Computed values

According to DFT-LDA, ReB2-type ruthenium diboride (10-10) (5.0 Å film) has a work function of 5.3 eV.
At the r2SCAN-L level, PdScY (10-10) in P-62m, no. 189 (18.3 Å film) shows a work function of 2.8 eV.